LiBa₂SbO (space group No. 123) | MACE-MPA-0 (machine-learned potential) | formation enthalpy: -1.5 eV per atom
Al₂B (space group No. 194), on the lattice of Al2C | r²SCAN | computed Eg: 0.0 eV